Q: What does r2SCAN+rVV10 give for monoclinic PtBi3Te (#11)?
A: The 5d-projected local density of states at the Fermi level per eV per platinum atom is 0.12, the 6s-projected local density of states at the Fermi level per eV per bismuth atom is 0.019, the 6p-projected local density of states at the Fermi level per eV per bismuth atom is 0.26, the 5s-projected local density of states at the Fermi level per eV per tellurium atom is 0.011 and the 5p-projected local density of states at the Fermi level per eV per tellurium atom is 0.41.

Task: estimate the r2SCAN result for cubic EuZn13 (#226).
Answer: absorption cross section per particle volume (C_abs/V) for a small sphere immersed in water, 400 to 700 nm 7.9 μm²/μm³ and absorption cross section per particle volume (C_abs/V) for a small sphere immersed in water, 700 to 1350 nm 2.8 μm²/μm³

Q: What does r2SCAN give for cubic Ta2NbIr (#225)?
A: The unscreened plasma frequency is 3.30 eV, the root mean square (RMS) electron velocity on the Fermi surface is 5.20 ×10⁵ m/s and the resistivity–mean free path product (ρλ) is 25.2 ×10⁻¹⁶ Ω m².

Q: What does r2SCAN give for orthorhombic Ba6Ag5Au (#65)?
A: The CIELAB lightness is 65, the CIELAB a* is -5, the b* value is -17 and the metric chroma C*_ab is 18.